Simulation summary

crystal, system, functional, result
gaseous GaEt3, name: triethylgallium (TEGa), G0W0@ωB97X-D3(BJ)//ωB97X-D3(BJ), "negative of the energy of occupied level 1 relative to vacuum, counted from the highest, degenerate levels grouped 9.1 eV"
gaseous Sn(OH)2, name: dihydroxotin, G0W0@ωB97X-D3(BJ)//ωB97X-D3(BJ), "negative of the energy of occupied level 1 relative to vacuum, counted from the highest, degenerate levels grouped 9.9 eV"
gaseous SbH(iPr)2, name: hydridodiisopropylantimony, G0W0@ωB97X-D3(BJ)//ωB97X-D3(BJ), "negative of the energy of occupied level 1 relative to vacuum, counted from the highest, degenerate levels grouped 8.5 eV"
gaseous GeCpMe3, name: (cyclopentadienyl)trimethylgermane, G0W0@ωB97X-D3(BJ)//ωB97X-D3(BJ), "negative of the energy of occupied level 1 relative to vacuum, counted from the highest, degenerate levels grouped 8.2 eV; negative of the energy of occupied level 2 relative to vacuum, counted from the highest, degenerate levels grouped 9.3 eV; negative of the energy of occupied level 3 relative to vacuum, counted from the highest, degenerate levels grouped 10.6 eV; negative of the energy of occupied level 4 relative to vacuum, counted from the highest, degenerate levels grouped 11.8 eV; negative of the energy of occupied level 5 relative to vacuum, counted from the highest, degenerate levels grouped 12.7 eV; negative of the energy of occupied level 6 relative to vacuum, counted from the highest, degenerate levels grouped 13.5 eV"